The Si–Ga complex (Si_C–Ga_Si) in 4H-silicon carbide [P6₃mc] was studied in HSE06 (remark: Ga_Si–Si_C can rearrange into a lower defect), where its net spin moment (charge 0) equals 1 μB and its net spin moment (charge -1) equals 0 μB.

The Zr–Si complex (Zr_Sc–Si_Sc) in cubic scandia was studied in HSE06, where its net spin moment (charge +2) equals 0 μB, its net spin moment (charge +1) equals 1 μB, its net spin moment (charge 0) equals 0 μB, its net spin moment (charge -1) equals 1 μB and its net spin moment (charge -2) equals 0 μB.

Within HSE06, the vacancy–N complex (Vac_O–N_O) in monoclinic zirconium dioxide is found to have a net spin moment (charge +4) of 1 μB, a net spin moment (charge +1) of 0 μB, a net spin moment (charge 0) of 1 μB and a net spin moment (charge -1) of 0 μB.

Within HSE06, the Zn–F complex (Zn_Sn–F_O) in tetragonal rutile stannic oxide is found to have a net spin moment (charge +1) of 2 μB, a net spin moment (charge 0) of 1 μB and a net spin moment (charge -1) of 0 μB.

The F–C complex (Fᵢ–C_Si) in α-quartz silicon dioxide was studied in HSE06 (remark: C_Si–F_i(+1) can rearrange into a lower defect; C_Si–F_i can rearrange into a lower defect), where its net spin moment (charge +1) equals 0 μB.

Within HSE06, F on O's site next to S on O's site in beta-Ga2O3 [C2/m] is found to have a net spin moment (charge +3) of 0 μB and a net spin moment (charge +1) of 0 μB.

The Ti–Sc complex (Ti_Mg–Sc_Mg) in cubic magnesia [Fm3̄m] was studied in HSE06, where its net spin moment (charge +3) equals 0 μB, its net spin moment (charge +2) equals 1 μB, its net spin moment (charge +1) equals 2 μB and its net spin moment (charge 0) equals 3 μB.

Within HSE06, the vacancy–N complex (Vac_O–N_O) in cubic copper(I) oxide [Pn3̄m] is found to have a net spin moment (charge 0) of 1 μB and a net spin moment (charge -1) of 0 μB.